Calculated properties

formula; symmetry; functional; electron effective mass me* (3° off the b-axis) [m₀]; electron effective mass along a direction 14° from [10−1] [m₀]; effective mass of electrons at an angle of 22° to the normal of the (100) plane [m₀]
C14H15ClN2OPd; P-1; r2SCAN+rVV10; 2.4; 22; 41